First-principles data

Ba$_3$MnO$_6$Sb$_2$ in No. 164, at 9 GPa; r2SCAN+rVV10; density of states N(E) averaged over approximately E$_F$ ± 0.4 eV: 0.154 states/eV per atom; spin polarization ratio near the Fermi energy: 31.50 %; maximum spin magnetic moment on a single atom: 4.247 Bohr magnetons
Co$_4$Ge$_2$LaSc$_3$Si$_2$ in No. 107, -3% biaxial strain in the (001) plane; SevenNet-0 (machine-learned potential); cell volume per atom: 17 Å3/atom
FScSe in No. 186; PBEsol; mass per unit volume: 4.588 g cm⁻³; mean nearest-neighbour distance: 2.357 Å; lattice constant a: 3.698 Å; c: 8.734 Å; mean bond length between the Sc site and its 3 nearest neighbours: 2.205 Å
Ag$_3$V in No. 139; MACE-MPA-0 (machine-learned potential) (remark: not the ground state; without LO-TO splitting); highest-frequency Γ mode without LO–TO splitting: 175 cm-1
AgBeNaSe$_4$Si in No. 82, I-4 order with 100% unlike pairs; r2SCAN; cell volume per atom: 23 Å3/atom
PbSe$_3$Sn$_2$ in No. 71, +1.5% biaxial strain in the (001) plane; r2SCAN; E$_{strained}$ − E$_{unstrained}$: 3.583 meV/atom; mean in-plane stress σ$_∥$ (positive = tensile): 1.315 GPa
Al$_2$GeTe in No. 122, at 4 GPa; PBEsol; bulk modulus B: 71 GPa
Co$_3$Mo$_3$Pt$_2$ in No. 25; HSE06; density of states N(E) averaged over approximately E$_F$ ± 0.2 eV: 0.538 states/eV per atom; spin polarization ratio near the Fermi energy: -14.31 %; maximum spin magnetic moment on a single atom: 2.267 Bohr magnetons
Mg$_4$SeTe$_4$Zn in No. 8, +0.75% biaxial strain in the (001) plane; HSE06; cell volume per atom: 31 Å3/atom
CS$_2$ in No. 136; LDA (remark: doubtful); harmonic mean of the directional hole effective masses: 0.969 mₑ
Mo$_6$Ru$_7$ in No. 166, on the lattice of Mo6Co7; HSE06; density of states N(E) averaged over approximately E$_F$ ± 0.4 eV: 0.722 states/eV per atom
BiKZn in No. 129; PBEsol; ΔE$_f$: -0.2 eV per atom